crystal, space group, system, theory, remark, highest phonon energy [meV]
A15 Mo3Sn, -, -, DFT-r2SCAN, -, 33
CaNb2Ru3, P4/mmm, -, DFT-r2SCAN, -, 34
Ti2MnPt, P4/mmm, -, PBEsol + SOC, -, 43
BaNi2Ga, R-3m, -, DFT-r2SCAN, -, 34
L12 Cu3Al, Pm-3m, -, DFT-r2SCAN, -, 39
Sc2SiTe, R-3m, -, DFT-r2SCAN, -, 43
MoAlB MAB phase, -, -, DFT-r2SCAN, -, 98
hexagonal WC, -, -, DFT-r2SCAN, -, 94
MoNiP2, P6_3/mmc, -, DFT-r2SCAN, -, 52
SrMg2Au, Cmcm, -, DFT-r2SCAN, -, 30
tetragonal AgGaS2, -, p-type transport, PBEsol on HSE06 bands + SOC, The power factor isn't converged with the carriers' mesh of wavevectors, 48
YZn3Si, I4mm, -, DFT-r2SCAN, -, 46
Zr6RuSb2, P-62m, -, PBEsol + SOC, -, 28
Pt5InSi, P4/mmm, -, PBEsol + SOC, -, 46
HfAuGa, P-6m2, -, PBEsol + SOC, -, 30
Mg2PtSi, P63/mmc, -, PBEsol + SOC, -, 50